Task: estimate the hybrid DFT (HSE06) result for Sc₈Mn₃SnN₂ (Amm2, #38) (in the Sc₈SnGe₃N₂ lattice).
Answer: calculated band gap Eg 0.00 eV

Task: estimate the LC-ωPBE result for MnAl₂TiO₆ (R3, #146) (-0.5% equibiaxial strain in (0001)) (remark: not the ground state).
Answer: calculated band gap Eg 8.84 eV

Task: estimate the rSCAN result for ZnGa₂O₄ spinel (+1.5% equibiaxial strain in (001)).
Answer: calculated band gap Eg 3.06 eV

Measurements on unstrained Zn3P2 (P42/nmc) find a band gap of 1.5 eV (300 K, direct).
Q: What does evGW0@r2SCAN give for alpha-Zn₃P₂ (-3% equibiaxial strain in (001))?
A: The calculated band gap Eg is 0.81 eV.

Q: What does OFR2 give for CdHfF₆ (R3̄, #148)?
A: The calculated band gap Eg is 5.95 eV.

Q: What does hybrid DFT (HSE06) give for CdHgSi₂P₄ (I4̄, #82)?
A: The calculated band gap Eg is 2.01 eV.

Task: estimate the DD-r2SCANH result for YGaCl6 (R-3).
Answer: calculated band gap Eg 5.53 eV

Q: What does hybrid DFT (HSE06) give for Mg3CdN2O (P4/mmm)?
A: The calculated band gap Eg is 0.45 eV.

In the lab, SiC (phase not stated) shows a band gap of 2.86 eV (indirect).
Task: estimate the DSH result for 14H-SiC (P3m1).
Answer: calculated band gap Eg 2.97 eV

Q: What does DFT (r2SCAN) give for LaGaAsBi (C222₁, #20) (in the LaGaSbBi lattice)?
A: The calculated band gap Eg is 0.00 eV.

In the lab, LiCl (rock salt, Fm-3m) shows a band gap of 9.4 eV (mostly low-temperature values).
Q: What does GW (G0W0 from PBE) give for wurtzite LiCl?
A: The calculated band gap Eg is 8.80 eV.

Q: What does hybrid DFT (HSE06) give for Cu2GeO3 (Cc)?
A: The calculated band gap Eg is 1.51 eV.

Task: estimate the SCAN result for Rb₃TaS₄ (I4̄3m, #217).
Answer: calculated band gap Eg 2.98 eV

Task: estimate the PBEsol+DMFT result for Ca2MnO3 (Immm).
Answer: calculated band gap Eg 4.49 eV

Task: estimate the hybrid DFT (HSE06) result for Sn2GeSi5 (Amm2).
Answer: calculated band gap Eg 0.85 eV

Task: estimate the PBEsol0 result for Mg₂Cd₃S₃Se₂ (Imm2, #44) ([001] axis strained uniaxially by +0.5%).
Answer: calculated band gap Eg 2.89 eV